Calculated properties

At the HSE06-D3(BJ)//r2SCAN+rVV10 level, the reaction O-H* + O-SiMe(OMe)2* → (O)2SiMe(OMe)* + MeOH (later ligand exchange; following O-H* + SiMe(OMe)3 → O-SiMe(OMe)2* + MeOH; the grafted Si is bonded to one O of the surface) on a-SiO2 (4.1 OH/nm²) (1.45 nm² supercell) (remark: one patch of a glass that a learned potential made) shows a computed gap of the thin slab with its surface states (before the step) of 7.37 eV, a highest occupied level of the slab (before the step, relative to vacuum) of -8.46 eV, a lowest unoccupied level of the slab (before the step, relative to vacuum) of -1.10 eV, a computed gap of the thin slab with its surface states (at the transition state) of 6.76 eV, a computed gap of the thin slab with its surface states (after the step, with any gaseous product gone) of 7.39 eV and a highest occupied level of the slab (after the step, with any gaseous product gone, relative to vacuum) of -8.63 eV.

According to HSE06-D3(BJ)//r2SCAN+rVV10, the etch step (*Si)3SiI + I2(g) → (*Si)2SiI2 + *SiI (I2 breaking the Si-Si back bond) on Si(111):H (1 H per top Si) (1.15 nm² surface cell) (remark: its k-points omit Γ, so the gap may be too wide) has a computed gap of the thin slab with its surface states (before the step) of 1.85 eV, a highest occupied level of the slab (before the step, relative to vacuum) of -5.48 eV and a lowest unoccupied level of the slab (before the step, relative to vacuum) of -3.63 eV.